Compound; Symmetry; System; Functional; Remark; Result
Ag4Se3; I41/amd; -; r2SCAN meta-GGA; -; energy of formation 0.01 eV/atom
SnPb₂Se₂Te; P3̄m1, No. 164; +4.5% biaxial strain in the (10-10) plane; SevenNet-0 (machine-learned potential); without LO-TO splitting; top optical phonon 133 cm-1
ScBaLiP₂; I4̄m2, No. 119; -; MACE-MPA-0 (machine-learned potential); -; lowest optical phonon at the zone centre (negative if imaginary) 70.17 cm⁻¹
SrCd3In6O12Te; R3m; -; r2SCAN meta-GGA; -; "density 4.966 g/cm³; mean distance to the nearest neighbour 2.112 Å; lattice constant a 13.91 Å; lattice constant c 8.586 Å; mean distance from Sr to its 3 nearest neighbours 2.358 Å; mean distance from Cd to its 3 nearest neighbours 2.201 Å"
InMgF₆; Fm3̄m, No. 225; -; HSE06 hybrid DFT; -; lowest optical phonon at the zone centre (negative if imaginary) 45.56 cm⁻¹
half-Heusler RuNbSb; F4̄3m, No. 216; -2.4% biaxial strain in the (001) plane; HSE06 hybrid DFT; -; calculated band gap 0.90 eV
BaGeF6; Fm-3m; -; HSE06+BSE; -; "binding energy of the lowest direct exciton 3.117 eV; energy of the lowest bright exciton 6.490 eV; refractive index at 589 nm with excitons 1.417"
MoCs₂OBr₅; I4mm, No. 107; -; AM05; -; energy of formation -1.57 eV/atom
InAlTe3; P21/m; -; HSE06 hybrid DFT; -; calculated band gap 1.24 eV
Bi₂In₃; P3̄m1, No. 164; on the lattice of In3Sb2; HSE06 hybrid DFT; -; lowest optical phonon at the zone centre (negative if imaginary) 42.17 cm⁻¹
Cu2Al; Fm-3m; on the lattice of Au2Al; HSE06 hybrid DFT; -; calculated band gap 0.00 eV
ordered Sn₀.₄Ge₀.₆S₀.₄Se₀.₆; R3m, No. 160; -; PET-MAD-S 1.6 (machine-learned potential); -; energy of formation -0.26 eV/atom
Ta6CN5; P-6m2; -; HSE06 hybrid DFT; -; energy of formation -1.13 eV/atom
ZnPtMg₂; Fm3̄m, No. 225; -; rSCAN; doubtful: it includes the strain energy of another functional's geometry; energy of formation -0.53 eV/atom
TaMoSi2P2; P4mm; -; vdW-DF-cx; doubtful: it includes the strain energy of another functional's geometry; energy of formation -0.54 eV/atom
ZnCaGe; P6₃/mmc, No. 194; -; DFT-LDA; -; energy of formation -0.60 eV/atom
Ga₅In₂Sb₇; I4̄m2, No. 119; -; r2SCAN meta-GGA; -; calculated smallest direct gap 0.161 eV
AuPS₂; Cm, No. 8; -; rev-vdW-DF2; doubtful; mean electron mass 0.37 m_e
ordered In₃P₀.₅Sb₀.₅Bi₂; P3m1, No. 156; -; PET-MAD-S 1.6 (machine-learned potential); without LO-TO splitting; top optical phonon 290 cm-1
RuSrP; P4/nmm, No. 129; -1.6% biaxial strain in the (001) plane; HSE06 hybrid DFT; -; "density of states within about 0.2 eV of the Fermi level 0.434 states/eV per atom; energy relative to the unstrained cell 8.011 meV/atom; mean in-plane stress, positive in tension -3.187 GPa"
Sr2CdTeO6; Fm-3m; -; DFT (PBEsol); -; "lowest optical phonon at the zone centre (negative if imaginary) -189.6 cm⁻¹; mean electronic relative permittivity 4.258; long-wavelength refractive index (mean over directions) 2.063; birefringence (extraordinary less ordinary index) 0.000"
NiRhNb; P6₃/mmc, No. 194; -; DFT (PBEsol); -; "elastic constant C33 473.8 GPa; elastic constant C44 61.17 GPa; Poisson's ratio (Hill average) 0.353; longitudinal speed of sound in a polycrystal 5.898 km/s; transverse speed of sound in a polycrystal 2.813 km/s; elastic Debye temperature 394.0 K"
GaGeIO₆; P312, No. 149; on the lattice of GaPbIO6; r2SCAN meta-GGA; -; "lowest optical phonon at the zone centre (negative if imaginary) -177.0 cm⁻¹; mean electronic relative permittivity 4.600; long-wavelength refractive index (mean over directions) 2.145"
Pd2CuAgSn8; I4/mmm; -; MACE-MPA-0 (machine-learned potential); -; bulk modulus 67 GPa